First-principles data

Mg2Zn2STeSe2 in Pmm2 by PBEsol (remark: doubtful) => m$_h$* (harmonic average over directions) 0.497 m₀
MgCdZn$_2$Te$_4$ in Amm2 by r²SCAN+D3(BJ) => m$_h$* (harmonic average over directions) 0.283 m₀
Cu$_2$ZnI$_3$Cl in Cm by PBEsol => m$_h$* (harmonic average over directions) 0.605 m₀, polycrystalline shear modulus in the Voigt-Reuss-Hill approximation 13.34 GPa, Hill-averaged Young's modulus 34.74 GPa, highest phonon frequency at q = 0 for the cell used in the calculation 239.7 cm^-1, energy relative to the composition-weighted average of Cu$_2$ZnI$_4$ and Cu$_2$ZnCl$_4$ in their P$\bar{4}$2m forms 14.84 meV/atom, Poisson's ratio from the Hill-averaged bulk and shear moduli 0.302
LiNaSO$_4$ in I$\bar{4}$ by TM (remark: doubtful) => m$_h$* (harmonic average over directions) 8.975 m₀
ScBiO$_4$ in Cmmm by r²SCAN => m$_h$* (harmonic average over directions) 1.659 m₀, polycrystalline shear modulus in the Voigt-Reuss-Hill approximation 78.06 GPa, Hill-averaged Young's modulus 202.2 GPa, Poisson's ratio from the Hill-averaged bulk and shear moduli 0.295, v$_L$ (polycrystal) 6.296 km/s
zinc hexafluorotitanate in C2/m by LDA (remark: doubtful) => m$_h$* (harmonic average over directions) 1.341 m₀
KNaCa$_2$F$_2$Br$_4$ in Amm2 by r²SCAN (remark: doubtful) => m$_h$* (harmonic average over directions) 4.136 m₀
CaPbTi2O6 in Pmm2 by r²SCAN (remark: doubtful) => m$_h$* (harmonic average over directions) 1.378 m₀
CaMgAsCl in R$\bar{3}$m by rVV10 => m$_h$* (harmonic average over directions) 0.479 m₀, polycrystalline shear modulus in the Voigt-Reuss-Hill approximation 21.09 GPa, Hill-averaged Young's modulus 52.97 GPa, elastic constant C$_{11}$ 81.70 GPa, elastic constant C$_{12}$ 32.59 GPa
CsLi$_2$P in R$\bar{3}$m by AM05 => m$_h$* (harmonic average over directions) 0.456 m₀
Li4BaAs2 in R-3m by MVS => m$_h$* (harmonic average over directions) 0.484 m₀
Zn$_2$HfO$_4$ in C2/m by LDA => m$_h$* (harmonic average over directions) 1.259 m₀
BaSr2SiO5 in Fmmm by LDA (remark: doubtful) => m$_h$* (harmonic average over directions) 1.043 m₀
CaTlSeI in R3m by rVV10 => m$_h$* (harmonic average over directions) 0.441 m₀
Na2HgTe2 in I4/mmm by r²SCAN (remark: doubtful) => m$_h$* (harmonic average over directions) 0.775 m₀
Rb3Cu2I5 in Immm by r²SCAN (remark: doubtful) => m$_h$* (harmonic average over directions) 1.128 m₀
CsLiHfBr$_4$Cl$_2$ in C2 by PBEsol (remark: doubtful) => m$_h$* (harmonic average over directions) 5.961 m₀
CsRbCl2 in P4/mmm by PBEsol (remark: doubtful) => m$_h$* (harmonic average over directions) 1.335 m₀
Rb3KH4 in Cmmm by HSEsol (remark: doubtful) => m$_h$* (harmonic average over directions) 0.899 m₀
AlInGaBAs$_4$ in Pm by PBEsol+D4 (remark: doubtful: the gap is so narrow that the bands may be inverted) => m$_h$* (harmonic average over directions) 0.112 m₀
ZnScAsSe in R3m by r²SCAN => m$_h$* (harmonic average over directions) 1.598 m₀
KCaSb in P4/nmm by MVS (remark: doubtful) => m$_h$* (harmonic average over directions) 2.210 m₀
ScTaO4 in I41md by PBEsol => m$_h$* (harmonic average over directions) 2.204 m₀, polycrystalline shear modulus in the Voigt-Reuss-Hill approximation 94.72 GPa, Hill-averaged Young's modulus 246.7 GPa, elastic constant C$_{11}$ 433.2 GPa, elastic constant C$_{12}$ 22.47 GPa
BaMg$_2$Bi$_2$O$_8$ in R$\bar{3}$ by r²SCAN (remark: doubtful) => m$_h$* (harmonic average over directions) 1.337 m₀
Cs$_2$Li$_2$TiTe$_4$ in C222 by r²SCAN => m$_h$* (harmonic average over directions) 0.755 m₀
Hf2SnSSe5 in Cm by r²SCAN+D3(BJ) => m$_h$* (harmonic average over directions) 0.534 m₀
Pb$_3$Zn$_2$Te$_5$ in I$\bar{4}$m2 by r²SCAN+rVV10 => m$_h$* (harmonic average over directions) 0.398 m₀
ScAl$_4$As$_5$ in I$\bar{4}$ by r²SCAN => m$_h$* (harmonic average over directions) 0.571 m₀
lithium stannate in Cmmm by WC (remark: doubtful) => m$_h$* (harmonic average over directions) 1.411 m₀
Li2TaBiO6 in R3 by r²SCAN+rVV10 => m$_h$* (harmonic average over directions) 2.133 m₀
Co4P4Se3S in R3 by r²SCAN+rVV10 => m$_h$* (harmonic average over directions) 0.436 m₀, energy relative to the composition-weighted average of CoPS and CoPSe in their P213 forms 10.79 meV/atom
NaLaOsH$_6$ in F$\bar{4}$3m by r²SCAN => m$_h$* (harmonic average over directions) 2.643 m₀